DFT results

According to HSE, the (11-20) facet of Sr2NH (R-3m) (13.2 Å thick film) has an ionization energy of 2.79 eV. At the revTPSS level, the (100) facet of SnMgK2Te4 (I-42m) (17.1 Å thick film) shows an ionization energy of 5.57 eV. At the rSCAN level, a sheet of SnPtSe4 shows an ionization energy of 5.84 eV. According to LDA, a 2D slab of SnGeTe2 (Pmc2_1) (thickness of 2 layers) (remark: doubtful: the cells may differ in a second way, such as a distortion that only some of them made, so their differences needn't come from the stated change) has an ionization energy of 4.10 eV. At the GAM level, the (100) facet of WLiNa3O5 (P-1) (10.4 Å thick film) shows an ionization energy of 3.22 eV. At the HSEsol level, the (001) facet of SrSeO4 (Cmcm) (11.3 Å thick film) shows an ionization energy of 8.51 eV. According to HSE12, the (010) facet of HgAg2GeSe3Te (Cm) (4.2 Å thick film) has an ionization energy of 6.40 eV. According to r²SCAN, the (010) facet of CrAgSrTe3 (P2_1/m) (8.4 Å thick film) has an ionization energy of 4.67 eV.